Simulation summary

Within r2SCAN+rVV10 shifted to the HSE06 gap, Ba3ThS7 (space group Imm2) is found to have a direct absorption edge (α = 1 μm⁻¹) of 3.29 eV, a calculated absorption onset energy minus bandgap of 0.41 eV, a direct absorption edge (α = 10 μm⁻¹) of 4.11 eV, a coefficient of direct absorption for 589 nm light of 0.00 per μm and a theoretical maximum power conversion efficiency of a 0.5 μm thick solar cell from direct absorption of 1.7 %.

La₂GeO₂S₃ (space group Pnma) was studied in r2SCAN shifted to the HSE06 gap, where its direct absorption edge (α = 1 μm⁻¹) equals 3.79 eV, its calculated absorption onset energy minus bandgap equals 0.29 eV, its direct absorption edge (α = 10 μm⁻¹) equals 4.33 eV, its coefficient of direct absorption for 589 nm light equals 0.00 per μm and its theoretical maximum power conversion efficiency of a 0.5 μm thick solar cell from direct absorption equals 0.3 %.